Simulation summary

## intermetallic W2Ru3Ir3 (Pm)
OFR2 results
density of states within about 0.4 eV of the Fermi energy: 0.548 states/eV per atom

## uranium chromium nitride (U2CrN3) (Immm), S atom occupying a N lattice site (next to 2 Cr), doped with 16.7% sulfur
TASK results
density of states within about 0.4 eV of the Fermi energy: 1.009 states/eV per atom
electron spin polarization in an energy window around E_F: 71.17 %
net magnetic moment of the simulation cell (spin only): 14.27 μB
max. atomic spin moment m_s: 2.746 μB